Calculated properties

LAK run on Ni5Ga3Sn2 (space group Cmcm), r2SCAN structure, axes a < c < b finished: ballistic conductance per area (across the (001) plane) = 0.441 ×10¹⁵ S/m², ballistic conductance per area (across the (100) plane) = 0.690 ×10¹⁵ S/m², ballistic conductance per area (across the (010) plane) = 0.495 ×10¹⁵ S/m², ballistic conductance per area (across the (110) plane) = 0.693 ×10¹⁵ S/m², ballistic conductance per area (across the (101) plane) = 0.682 ×10¹⁵ S/m², ballistic conductance per area (across the (011) plane) = 0.483 ×10¹⁵ S/m²
r²SCAN+rVV10//rev-vdW-DF2 run on surface reaction CH3C(NH)NH2_ads → CH3C(N)NH2_ads + H_ads on single-crystal Co(0001) (remark: the same calculation in rev-vdW-DF2 missed its lab check) finished: activation barrier from the adsorbed reactant = 0.91 eV, energy of the transition state relative to the gas-phase reactant = -0.73 eV
RPBE//r²SCAN+rVV10 run on H-covered Si(110) with one adatom bound to each topmost Si, etch step H2O2(g) → H2O (near the surface, with no covalent bond to it) + O (on the site's own Si and its neighbour Si), with the surface's Si-Si (the named bond) parted (the first reaction of H2O2 near the Si-Si chain bond of (*Si)(*SiH)SiF2; once the site has reacted with 1 HF), 1.25 nm² cell (remark: r2SCAN+rVV10 missed its lab check on barriers; another bond may react more easily) finished: activation barrier (from the adsorbed state) = 0.43 eV, transition-state energy (relative to the separated reactants) = 0.44 eV, reverse barrier = 5.10 eV
r²SCAN with semicore states run on amorphous 3:1:2 indium-gallium-zinc oxide, O atom (bonded to 1 In, 1 Ga and 1 Zn at 1.82 to 2.13 Å), defect-free, quenched sample 7 (remark: such values missed their lab check; a learned potential made the glass) finished: quadrupole coupling C_Q of ¹⁷O = 5.44 MHz
r²SCAN+rVV10 run on 1T-SnS2 monolayer, free-standing, with one top-side S point vacancy and one Au atom, where it lands from above (remark: this method missed its lab check) finished: height above the sheet's mid-plane = 1.61 Å
r²SCAN on r²SCAN+rVV10 geometries run on Pca2_1 ZrO2 (011) slab in vacuum (8 cation layers), polar axis c, in-plane lattice relaxed, with areas as cut, bare, faces named by its polarization as cut (remark: not checked against measurements; the film left that phase as it relaxed, and what it became depends on the search) finished: excess energy per surface area (mean of both faces, relative to the crystal) = 1.015 J/m², energy relative to the bulk monoclinic (P21/c) phase = 349.6 meV per cation, vacuum level at the polarization's positive face minus that at its negative face = 0.00 eV
harmonic transition-state theory on optB88-vdW//rev-vdW-DF2 run on the reaction Rh(CH2CHCH2)2* + O* → Rh(CH2CHCH2)* + CH2CHCH2O* on Rh(111) (remark: the same calculation in rev-vdW-DF2 missed its lab check on barriers; only an estimate, as no saddle converged) finished: log10 of the forward rate constant in s⁻¹ (200 °C, per site at unit coverages) = -2.1, log10 of the forward rate constant in s⁻¹ (300 °C, per site at unit coverages) = 0.5, log10 of the forward rate constant in s⁻¹ (400 °C, per site at unit coverages) = 2.4, log10 of the backward rate constant in s⁻¹ (300 °C, per site at unit coverages) = 5.6
ωB97M-V//ωB97X-D3(BJ) run on gas-phase dissociation Al(OAc)3⁻ (rearranged) → Al(OAc)2⁻ (rearranged) + OAc (remark: not checked against measurements; the ion is at best metastable) finished: dissociation energy at 0 K = 4.29 eV